DFT results

DFT (r2SCAN) run on orthorhombic Ti3Mo2Tc2 [Cmcm, #63], (010) facet finished: work function Φ = 4.43 eV
DFT (r2SCAN) run on monoclinic Ti4NbOs [C2/m, #12], (110) facet finished: work function Φ = 3.61 eV
r²SCAN+rVV10 run on orthorhombic Ac3P2S [Immm, #71], (105) facet finished: work function Φ = 2.36 eV
DFT (r2SCAN) run on tetragonal Pb4LaTe5 [I4/mmm, #139], (110) facet finished: work function Φ = 3.11 eV
DFT (r2SCAN) run on tetragonal Ti4VC4N [I4/m, #87], (001) facet finished: work function Φ = 3.85 eV
DFT (r2SCAN) run on trigonal Fe2Al [P-3m1, #164], (01-11) facet finished: work function Φ = 4.67 eV
r²SCAN+rVV10 run on SrSn2Bi [R-3m], (0001) surface finished: work function Φ = 3.81 eV
DFT (r2SCAN) run on rhombohedral Hf4TiN5 [R-3m, #166], (10-17) facet finished: work function Φ = 2.80 eV
DFT (r2SCAN) run on Ni2In-type MnPtGa, (11-24) facet finished: work function Φ = 4.39 eV
DFT (r2SCAN) run on tetragonal HfNbAl2 [I4/mmm, #139], (100) facet finished: work function Φ = 3.98 eV
DFT (r2SCAN) run on rhombohedral Ti3Cr2Tc2 [R-3m, #166], (01-15) facet finished: work function Φ = 3.71 eV
r²SCAN+rVV10 run on orthorhombic BaLa2GeSe2 [Cmcm, #63], (010) facet finished: work function Φ = 1.58 eV